| Crystal | Space group | Method | Result |
|---|---|---|---|
| CaRhSb2 | P4/nmm | r2SCAN | imaginary dielectric function ε2 (interband only) at 3 eV 7.2; imaginary dielectric function ε2 (interband only) at 5 eV 8.0 |
| La3Ge4 | Immm | r2SCAN | imaginary dielectric function ε2 (interband only) at 3 eV 15; imaginary dielectric function ε2 (interband only) at 5 eV 8.6 |
| AuLaCaSi3 | Fmmm | r2SCAN | imaginary dielectric function ε2 (interband only) at 0.5 eV 19; imaginary dielectric function ε2 (interband only) at 0.75 eV 17; imaginary dielectric function ε2 (interband only) at 1 eV 11; imaginary dielectric function ε2 (interband only) at 1.25 eV 13; imaginary dielectric function ε2 (interband only) at 1.5 eV 15; imaginary dielectric function ε2 (interband only) at 2 eV 17 |
| MgY4Se5 | I4/m | r2SCAN | imaginary dielectric function ε2 (interband only) at 3 eV 1.1; imaginary dielectric function ε2 (interband only) at 5 eV 6.2 |